## Co8GeSi7 in R3, Pt substituting for Co (site 4 of 4), 1 in 16
PBEsol results
lattice constant a: 6.264 Å
lattice constant c: 15.45 Å
mean distance from the doped site to its 13 nearest neighbours: 2.601 Å
change in volume per atom: 2.019 %

## titanium monosilicide (TiSi) in Cmmm, no. 65, (010) face, 10.3 Å thick film
PBE+rVV10L results
density of states within about 0.2 eV of the Fermi level: 0.715 states/eV per atom

## copper(II) sulphide (CuS), 2D form
PBE+D2 results
remark: doubtful: the average over energy may be far from the value at the Fermi level itself, and can even change the other way
density of states within about 0.4 eV of the Fermi level: 0.400 states/eV per atom

## Cd3MnS4 (cadmium manganese sulfide) in I-42m, no. 121, gallium substitutional on cadmium (Ga_{Cd}) (site 2 of 2), 1 of 12 replaced
PBE results
lattice constant a: 5.821 Å
lattice constant c: 11.60 Å
mean distance from the doped site to its 4 nearest neighbours: 2.449 Å
change in volume per atom: -0.799 %

## sodium cobalt oxide (NaCoO2) in Pmmn, no. 59, (010) face, 6.5 Å thick film
PBEsol results
surface energy: 0.4 J/m²

## HfZr2CN2 in Immm, no. 71, (010) face, 4.6 Å thick film
WC results
density of states within about 0.2 eV of the Fermi level: 0.370 states/eV per atom

## orthorhombic strontium tin oxide in Pnma, no. 62, (100) face, 5.8 Å thick film
PBE results
electron affinity: 3.4 eV

## Zn5SeTe4 in Imm2, no. 44, (100) face, 8.5 Å thick film
PBEsol results
mean distance to the nearest neighbour: 2.513 Å
distance between the film's outermost nuclei: 6.887 Å
shortest distance between two atoms: 2.386 Å

## barium yttrium tantalate (Ba2YTaO6) in Fm-3m, no. 225, (110) face, 9.0 Å thick film
r2SCAN results
ionization energy: 5.5 eV

## SbTe2 in P-3m1, no. 164, neutral antimony vacancy (V_{Sb}), supercell of 27 atoms
PBEsol results
density of states within about 0.4 eV of the Fermi level: 0.659 states/eV per atom

## disilicon dinitride oxide (Si2N2O) in Cmc2_1, no. 36, (110) face, 18.8 Å thick film
LDA results
remark: doubtful: it includes the strain energy of another functional's geometry
surface energy: 2.2 J/m²

## VNbO4 (vanadium niobium oxide) in I4_1md, no. 109
HSE06 results
largest spin moment on one atom: 1.512 μB